DFT results

| formula | functional | remark | log₁₀ of the forward rate constant kf (s⁻¹) at 200 °C | log₁₀ of the forward rate constant kf (s⁻¹) at 300 °C | log₁₀ of the forward rate constant kf (s⁻¹) at 400 °C | log10 of the site-normalized backward rate constant in s⁻¹ at unit coverages, 300 °C |
|---|---|---|---|---|---|---|
| the reaction CH2C(O)CHC(CH2)O* → CH2C(O)CHC(CH)O* + H* on Mo(321) | harmonic transition-state theory on rev-vdW-DF2 | this method missed its lab check on barriers | 9.5 | 10.0 | 10.5 | 2.6 |